First-principles data

Compound & Symmetry & Method & Remark & Top optical phonon [cm⁻¹] \\
\hline
Zr3PtNiMnAl3 & P-6 & GGA-PBEsol & without LO-TO splitting & 316 \\